tetragonal La₂MnPd₃P₄ [P4̄m2] by r2SCAN (remark: not the ground state) → elastic constant C13 82.76 GPa, elastic constant C33 172.6 GPa, elastic constant C44 53.08 GPa, largest spin moment on one atom 3.986 μB, Poisson's ratio (Hill average) 0.317, longitudinal speed of sound in a polycrystal 5.003 km/s
hexagonal WMoN₂ [P6̄m2] by r2SCAN → elastic constant C13 254.4 GPa, elastic constant C33 687.6 GPa, elastic constant C44 110.8 GPa, Poisson's ratio (Hill average) 0.307, longitudinal speed of sound in a polycrystal 6.898 km/s, transverse speed of sound in a polycrystal 3.642 km/s
hexagonal La₂S₂HF [P6̄m2] by HSE06 → elastic constant C13 45.53 GPa, elastic constant C33 124.1 GPa, elastic constant C44 50.62 GPa, Poisson's ratio (Hill average) 0.257, longitudinal speed of sound in a polycrystal 5.411 km/s, transverse speed of sound in a polycrystal 3.095 km/s
Ba2ZrSnO6 [P4/mmm] by SCAN → elastic constant C13 90.65 GPa, elastic constant C33 322.4 GPa, elastic constant C44 98.84 GPa, Poisson's ratio (Hill average) 0.239, longitudinal speed of sound in a polycrystal 6.786 km/s, transverse speed of sound in a polycrystal 3.973 km/s
rhombohedral Zr₂PtNiSi₂ [R3m] by r2SCAN → elastic constant C13 105.9 GPa, elastic constant C33 272.7 GPa, elastic constant C44 76.91 GPa, Poisson's ratio (Hill average) 0.294, longitudinal speed of sound in a polycrystal 5.827 km/s, transverse speed of sound in a polycrystal 3.149 km/s
trigonal GaB₂NP₂ [P3m1] by HISS → elastic constant C13 58.26 GPa, elastic constant C33 456.3 GPa, elastic constant C44 128.1 GPa, Poisson's ratio (Hill average) 0.175, Vickers hardness (empirical estimate) 23.25 GPa, longitudinal speed of sound in a polycrystal 9.876 km/s
HfZrIr2Co2Pb2 [P-4m2] by PBEsol → elastic constant C13 174.1 GPa, elastic constant C33 227.5 GPa, elastic constant C44 66.54 GPa, largest spin moment on one atom 0.899 μB, Poisson's ratio (Hill average) 0.385, longitudinal speed of sound in a polycrystal 3.957 km/s
trigonal CsRbPdSi₂ [P3m1] by LDA → elastic constant C13 3.61 GPa, elastic constant C33 175.8 GPa, elastic constant C44 1.62 GPa, Poisson's ratio (Hill average) 0.326